Relaxed structures from a DFT study of N on O's site near the interface of amorphous HfO2 on amorphous InGaZn4O7

They can include metastable forms and reference structures, such as a clean host or a free molecule. Learned potentials proposed many of the starting structures, and made any amorphous part.

A periodic cell (Ga22Hf80In22NO313Zn88, charge -1), relaxed in HSE06:
526
Lattice="11 11 0 -11 11 0 0 0 26.5684" pbc="T T T"
O 4.367 8.618 0.101
O -6.625 8.58 0.176
O -0.062 18.114 0.548
O 2.933 6.471 0.626
O -0.072 7.129 0.553
O 2.921 17.468 0.661
In 1.487 2.553 0.766
O 6.748 8.967 0.908
O -1.32 9.498 0.896
In 1.469 13.497 0.855
O -1.307 20.502 0.873
O -4.281 8.952 0.99
Zn 0.129 10.783 1.047
Zn 0.152 21.788 1.019
Zn -3.705 7.112 1.131
Zn -3.653 18.115 1.111
O -4.841 5.522 1.318
O -4.83 16.567 1.329
O 1.281 4.489 1.409
Zn 2.842 8.366 1.413
Zn -5.055 12.836 1.416
Zn 5.896 12.773 1.401
Zn -8.153 8.363 1.505
O 1.843 9.963 1.485
O 5.139 10.967 1.506
Zn -7.676 11.162 1.48
O 1.271 15.456 1.473
O -9.213 9.916 1.56
In -3.074 10.503 1.598
In 7.963 10.502 1.561
O -5.714 11.009 1.586
O -0.108 1.591 1.982
Zn 4.41 6.035 1.954
O -0.123 12.576 2.032
Zn 4.415 17.024 1.964
Zn -0.85 7.931 2.184
Zn 3.305 11.056 2.166
Zn -0.819 18.939 2.179
O 7.84 12.419 2.28
O -3.157 12.451 2.269
O -8.326 12.845 2.337
Zn 5.515 9.147 2.494
O 2.629 12.864 2.479
Zn -5.563 9.243 2.636
O -5.538 14.232 2.64
O 5.422 14.188 2.601
O -2.095 4.097 2.686
Zn -4.075 4.345 2.695
O -2.078 15.132 2.693
Zn -4.055 15.407 2.706
Ga -1.669 2.34 2.752
O -2.568 7.212 2.793
Ga -1.682 13.367 2.764
O -2.556 18.244 2.787
O -6.773 7.766 2.895
O 4.206 7.807 2.862
Zn 1.482 5.149 3.166
Zn 1.486 16.155 3.214
Zn 1.066 1.748 3.625
O 3.452 5.402 3.583
O 7.036 9.942 3.57
O -3.9 9.976 3.62
O 3.467 16.387 3.618
O 0.128 6.474 3.668
Zn 0.992 12.838 3.73
In -7.257 14.171 3.671
In 3.751 14.194 3.736
O 0.13 17.494 3.671
O -0.734 9.147 3.934
O -0.734 20.16 3.927
O -6.875 10.445 4.015
O 3.973 10.579 4.022
In -1.94 5.671 4.119
In -1.93 16.706 4.131
O 1.74 3.469 4.363
Zn -2.793 8.621 4.393
Zn 8.209 8.658 4.412
Zn 5.774 11.2 4.414
Zn -5.189 11.27 4.404
O 1.738 14.515 4.448
O -1.02 1.85 4.486
O -1.039 12.874 4.504
O -3.898 4.86 4.623
Ga 3.61 7.022 4.594
O 2.189 8.341 4.597
O -3.88 15.885 4.638
Ga 3.633 18.024 4.606
O 2.2 19.324 4.608
Zn -0.878 10.931 4.713
Zn 10.139 10.93 4.715
Ga 0.408 7.923 4.777
Ga 0.413 18.945 4.779
O -6 13.078 5.046
Ga -8.199 10.012 5.11
O -9.66 11.297 5.06
O 1.275 11.296 5.106
O 5.025 13.063 5.053
Ga 2.729 10.019 5.179
Zn -4.653 14.379 5.474
Zn 6.378 14.35 5.495
O -2.704 7.169 5.67
O -5.943 7.37 5.72
O 5.043 7.379 5.693
O -2.708 18.194 5.674
Zn 1.07 4.642 5.85
O -0.941 4.931 5.854
Zn 1.06 15.671 5.921
O -0.94 15.955 5.87
Zn -1.413 3.028 6.075
Zn -4.463 6.133 6.078
O 8.909 10.416 6.119
O -2.071 10.456 6.15
Zn -1.428 14.059 6.096
Zn -4.466 17.155 6.079
O 2.386 6.057 6.213
O 2.392 17.074 6.281
O 6.006 10.824 6.403
O -4.971 10.871 6.418
Ga 1.22 1.332 6.611
O 0.101 7.919 6.587
O 0.089 18.926 6.582
Zn -5.64 8.998 6.734
Ga 1.201 12.332 6.663
O -3.229 13.44 6.749
O 7.784 13.405 6.741
Zn 5.315 8.944 6.824
Zn -6.315 12.316 6.783
Zn 4.688 12.297 6.785
O 0.499 2.978 6.899
O -7.702 9.502 6.88
O 3.274 9.491 6.899
Ga 7.682 11.491 6.949
O 0.47 13.973 6.935
O -5.629 15.514 6.894
O 5.378 15.506 6.902
Ga -3.302 11.531 6.962
In -1.521 6.548 7.312
In -1.527 17.565 7.325
Zn -0.807 9.56 7.352
O -8.133 12.136 7.414
O 2.871 12.119 7.415
Zn -0.806 20.562 7.364
Zn 3.72 5.317 7.459
Zn 2.017 7.664 7.541
Zn 3.726 16.303 7.493
Zn 2.009 18.676 7.537
O 0.143 0.291 7.691
O 0.169 11.259 7.744
O -3.348 5.522 7.999
O -3.36 16.541 7.993
O 6.285 8.332 8.42
O -4.654 8.353 8.357
In -4.403 14.679 8.42
In 6.603 14.655 8.427
Ga -8.325 10.463 8.461
Ga 2.672 10.451 8.499
O 5.263 13.019 8.517
O -5.757 13.05 8.52
Zn 0.652 3.891 8.689
O -0.312 5.574 8.734
O -1.623 8.392 8.734
Zn 0.653 14.885 8.724
O -0.313 16.567 8.73
O 3.503 6.879 8.768
O 7.701 11.249 8.758
O -3.293 11.281 8.772
O -1.606 19.399 8.755
O 1.472 20.096 8.845
O 2.607 4.158 8.919
O 1.492 9.066 8.891
O 2.623 15.151 8.901
O 3.505 17.901 8.858
Zn -7.68 13.366 9.213
Zn 3.342 13.36 9.212
Ga 0.265 0.929 9.422
Zn -6.36 8.366 9.459
Ga 0.271 11.92 9.466
In -4.246 6.464 9.607
O 4.201 10.243 9.634
O -6.801 10.263 9.601
Zn -5.254 11.548 9.607
Zn 5.759 11.516 9.622
In -4.257 17.499 9.603
Zn 4.572 8.309 9.666
O -0.297 2.599 9.796
In 7.714 9.348 9.831
In -3.314 9.356 9.799
O -8.941 11.779 9.833
O 2.072 11.79 9.84
O -0.297 13.588 9.82
O 5.368 15.907 10.033
O -5.638 15.947 10.063
In -0.109 8.931 10.244
In -0.056 19.957 10.291
In 3.31 5.553 10.425
O -0.87 10.873 10.391
O 10.136 10.906 10.391
Zn -2.756 12.367 10.448
Zn 8.285 12.355 10.437
O -3.646 14.138 10.406
O 7.393 14.129 10.407
In 3.317 16.517 10.448
Ga -0.721 5.919 10.463
Ga -0.709 16.939 10.457
O -2.563 6.113 10.886
O -4.935 7.986 10.854
O 6.23 8.051 10.928
O -2.554 17.133 10.859
O 4.087 13.117 11.048
O 0.545 18.136 11.05
O 0.475 7.155 11.088
O -4.111 10.994 11.098
O 6.94 11.012 11.11
O -6.948 13.129 11.06
Zn -5.448 14.384 11.367
Zn 5.587 14.363 11.361
O -2.087 8.879 11.478
In -7.665 10.999 11.535
In 3.348 11.022 11.549
O -1.999 19.889 11.499
Zn -2.554 4.268 11.644
O 3.739 7.327 11.588
Zn -2.571 15.289 11.609
O -0.536 4.561 11.714
O -0.572 15.569 11.703
Zn -0.233 2.623 11.755
Zn -0.239 13.64 11.778
O -9.397 9.822 11.94
O 1.599 9.91 11.98
Zn 2.025 8.046 12.109
O 2.31 15.62 12.069
O 3.717 17.914 12.078
O 2.412 4.728 12.151
Zn -1.557 10.622 12.239
Zn 2.058 18.966 12.163
Zn 9.457 10.634 12.266
O -1.924 12.602 12.29
O 9.098 12.612 12.319
Zn -8.263 13.716 12.401
Zn 2.751 13.695 12.406
Zn -2.683 7.392 12.545
Zn -2.725 18.41 12.508
Ga -5.823 7.952 12.567
Ga 5.172 8.029 12.581
O -6.288 9.734 12.574
O 4.762 9.832 12.629
Zn -4.637 10.789 12.948
O 1.028 1.854 12.964
Zn 6.434 10.83 12.968
O 1.019 12.877 12.985
Zn 0.573 5.49 13.077
Zn 0.572 16.451 13.058
O -5.868 15.006 13.202
O 5.16 15.034 13.167
O -4.441 7.046 13.42
O 6.521 7.035 13.409
O -7.257 11.927 13.463
O 3.708 12.003 13.466
O -2.833 15.1 13.527
O -2.801 4.12 13.566
Zn 3.493 16.137 13.613
O 1.458 7.163 13.728
Zn -9.936 10.857 13.7
Zn 1.049 10.899 13.708
Zn 3.47 4.978 13.818
O -4.467 12.616 13.804
O 6.565 12.652 13.812
O 1.387 18.125 13.767
O -1.419 6.674 13.875
O -0.797 9.98 13.88
Ga -2.743 13.275 13.856
Ga 8.298 13.292 13.893
Zn -4.516 16.102 13.948
O -1.478 17.67 13.856
O -0.788 20.979 13.922
Zn -4.497 5.106 13.977
Zn -0.227 8.138 14.316
O -3.84 9.608 14.302
O 7.202 9.598 14.296
Zn -0.272 19.104 14.34
O 2.916 3.143 14.418
O 2.959 14.248 14.408
O -0.064 4.293 14.636
O 4.501 8.163 14.631
Zn -6.92 10.254 14.608
Zn 4.075 10.309 14.594
O -0.072 15.272 14.615
O -6.472 8.209 14.724
Hf -6.202 13.213 14.708
Hf 4.813 13.277 14.675
O -8.807 9.719 14.889
O 2.205 9.761 14.919
Hf 1.078 2.664 14.999
Hf 1.146 13.718 14.989
O -1.715 12.52 15.175
O 9.353 12.575 15.216
Hf -1.748 16.248 15.295
Hf -1.716 5.279 15.351
Hf 2.586 7.735 15.406
Hf -2.254 10.337 15.384
Hf 8.771 10.297 15.433
O 3.108 16.77 15.439
Hf 2.579 18.719 15.411
O 3.04 5.76 15.526
Hf -4.492 7.864 15.537
Hf 6.529 7.854 15.512
O -3.732 5.918 15.615
O -10.032 11.823 15.594
O 0.968 11.883 15.606
O -3.755 16.89 15.589
O -6.228 11.678 16.039
O 4.774 11.718 16.005
O 5.101 14.795 16.042
O 0.645 7.94 16.127
O -2.524 8.358 16.116
O -5.968 14.768 16.061
O -2.525 19.336 16.127
O -2.809 3.787 16.239
O -2.843 14.748 16.193
O 0.647 18.94 16.15
O -0.735 10.003 16.618
O -3.454 11.45 16.583
O 7.553 11.474 16.551
O -0.747 20.968 16.721
O 1.788 3.295 16.806
O 1.833 14.326 16.817
Hf -9.687 10.243 16.881
Hf 1.316 10.287 16.868
O -5.628 6.572 17.024
O 5.394 6.595 16.999
O -5.121 9.099 17.039
O 5.85 9.128 16.961
O -1.176 6.04 17.132
Hf 3.376 15.654 17.127
O -1.223 16.999 17.054
Hf 3.337 4.626 17.207
O -8.077 8.769 17.166
O 2.91 8.754 17.182
Hf -2.273 13.084 17.215
Hf 8.728 13.095 17.237
Hf -4.415 4.728 17.378
Hf -4.413 15.717 17.357
Hf -0.895 8.048 17.459
Hf -0.85 18.958 17.521
Hf -5.152 11.069 17.694
Hf 5.839 11.088 17.653
O -0.763 14.498 18.023
O -0.773 3.52 18.077
O -9.091 11.685 18.084
O 1.938 11.707 18.084
Hf -6.533 7.932 18.195
Hf 4.491 7.931 18.177
O -0.871 1.034 18.311
O -0.869 12.025 18.306
O -3.763 13.856 18.317
O 7.22 13.867 18.326
O 2.955 17.241 18.326
O 2.999 6.245 18.403
Hf 0.88 2.293 18.517
Hf 0.888 13.303 18.515
O -6.11 15.29 18.511
O 4.862 15.266 18.502
O 0.363 9.363 18.628
O -3.325 5.817 18.737
O -3.319 16.805 18.71
O 0.46 20.259 18.672
O -2.236 8.658 18.927
O -2.223 19.654 18.934
O -6.299 9.894 18.987
O 4.734 9.888 18.95
O -3.535 11.268 19.049
O 7.455 11.291 19.014
O 2.318 3.818 19.177
Hf -1.455 5.125 19.195
O -5.903 12.499 19.218
O 5.064 12.498 19.204
O 2.279 14.81 19.219
Hf -1.441 16.095 19.158
O 0.152 17.657 19.173
O 0.286 6.828 19.35
Hf -1.667 10.608 19.583
Hf 9.303 10.612 19.584
O -5.38 7.435 19.846
O 5.618 7.432 19.846
Hf 1.819 5.654 20.144
Hf 4.141 14.237 20.09
Hf -6.806 14.254 20.103
Hf 1.787 16.683 20.07
Hf -3.354 7.708 20.312
Hf 7.656 7.687 20.301
Hf -3.797 12.992 20.329
Hf 7.162 13.002 20.315
O -2.384 3.654 20.383
Hf 1.048 8.75 20.384
O -2.349 14.602 20.361
O 0.585 2.025 20.508
Hf 4.343 10.971 20.547
O 0.614 12.98 20.514
Hf 1.121 19.909 20.482
O 2.388 10.278 20.581
O -8.609 10.427 20.61
Hf -6.642 11.011 20.574
O 2.706 18.587 20.62
O 2.691 7.524 20.749
O -0.08 15.652 20.746
O -0.093 4.673 20.753
O 8.938 12.149 20.841
O -2.049 6.407 20.943
O -2.033 12.107 20.867
O -2.058 17.373 20.932
O -0.178 21.399 21.039
O -0.143 10.313 21.052
O -5.096 14.436 21.103
O 5.853 14.422 21.106
O -7.662 12.726 21.16
O 3.302 12.653 21.172
O 3.524 15.998 21.175
O 3.49 4.89 21.278
O -2.666 9.503 21.291
O 8.317 9.532 21.279
O 6.135 11.53 21.428
O -4.857 11.533 21.461
Hf -1.032 2.758 21.564
Hf -1.001 13.732 21.573
Hf -6.335 7.397 21.677
Hf 4.687 7.388 21.704
Hf 1.558 11.692 21.838
O 4.726 9.447 21.871
O -6.316 9.454 21.896
Hf -9.421 11.839 21.888
O -0.086 18.977 22.034
O -0.051 7.944 22.069
O -4.321 7.995 22.177
O 6.711 7.985 22.163
O 1.366 16.947 22.302
O 1.367 5.853 22.368
Hf -0.827 5.906 22.492
Hf -0.808 16.882 22.456
O -5.292 5.893 22.636
O 5.745 5.896 22.647
Hf -4.444 10.045 22.746
Hf 6.607 10.036 22.696
O -3.178 13.54 22.667
O 7.809 13.547 22.666
O 1.589 3.044 22.854
O -9.482 9.709 22.936
Hf -1.131 9.849 22.861
O -0.171 12.152 22.939
Hf -1.086 20.888 22.874
O -0.196 1.116 22.995
O 1.568 9.705 23.021
O 1.727 14.274 22.987
Hf -4.506 15.065 22.987
Hf 6.496 15.08 22.966
Hf 2.932 15.714 23.136
O -0.765 3.942 23.216
Hf 2.817 4.476 23.191
O -0.719 14.934 23.197
O 3.52 18.246 23.345
O -2.765 5.503 23.448
O 3.593 7.396 23.398
Hf 1.552 7.667 23.449
O -2.732 16.495 23.454
Hf 1.492 18.713 23.458
O -2.736 10.878 23.551
O 8.277 10.905 23.555
O -6.419 14.48 23.62
O 4.586 14.495 23.628
O -8.447 11.88 23.716
O -2.181 8.259 23.786
O 2.33 11.98 23.777
O -2.175 19.298 23.796
Hf -3.932 7.09 24.116
Hf -3.887 18.09 24.101
O -5.286 11.59 24.249
O 5.702 11.614 24.224
Hf 0.39 2.484 24.518
O -0.064 6.729 24.487
O -4.986 8.891 24.513
O 6.074 8.918 24.49
Hf 0.525 13.469 24.489
O -0.063 17.731 24.472
Hf 7.687 12.508 24.636
Hf -3.249 12.497 24.655
O 2.429 5.699 24.8
O -0.276 9.702 24.766
Hf 4.021 12.885 24.84
O -0.219 20.675 24.762
Zn -1.945 4.182 24.916
Hf -6.918 12.814 24.923
Zn -1.882 15.136 24.884
O 2.422 16.68 24.87
Hf 1.804 10.414 25.002
Hf -9.114 10.472 24.99
O -3.839 14.564 24.968
O 7.123 14.586 24.956
O -1.469 13.095 25.099
O -1.545 2.13 25.156
O 2.168 19.445 25.236
O -5.442 6.123 25.251
O 5.598 6.138 25.258
O 2.083 8.389 25.29
O 2.321 2.977 25.425
Hf -7.137 7.171 25.485
Hf 3.898 7.155 25.455
O 2.371 13.898 25.602
Hf -1.159 19.109 25.646
O -0.087 4.154 25.732
Hf -1.178 8.113 25.655
O 3.639 11.018 25.734
O -0.038 15.105 25.734
O -2.845 7.023 25.921
O -2.817 18.007 25.913
O 0.779 0.923 26
Hf 5.533 10.185 26.047
N -7.394 11.102 25.993
Hf -5.468 10.166 26.118
O 0.803 11.877 26.053
O -3.711 11.366 26.3
O 7.243 11.396 26.312
Zn -5.095 15.432 26.263
Zn 5.856 15.401 26.259
Hf 1.062 5.681 26.359
O 5.072 13.595 26.367
O -5.922 13.684 26.426
Hf 1.066 16.628 26.414
